formula & space group & method & remark & fraction of the bulk semilocal band gap retained at the surface [%] \\
\hline
Mg23ZnSb4As4N8 & Pmm2 & derived from a search for surface states (r2SCAN) & - & 100 \\
La3AsTe3 & R3c & derived from a search for surface states (r2SCAN+rVV10) & - & 97 \\
monoclinic GaAlO3 & C2/m & derived from a search for surface states (r2SCAN) & - & 98 \\
MgAl3GeAsTe2 & P21 & derived from a search for surface states (r2SCAN) & - & 88 \\
Mg3SbN & Pm-3m & derived from a search for surface states (r2SCAN+rVV10) & may differ on a face or cut of like energy & 97 \\
Ca3Pb4Se7 & R3 & derived from a search for surface states (r2SCAN+rVV10) & - & 100 \\
GeO(SO4) & C2/c & derived from a search for surface states (r2SCAN) & - & 88 \\
protoenstatite (magnesium metasilicate) & - & derived from a search for surface states (r2SCAN) & - & 89 \\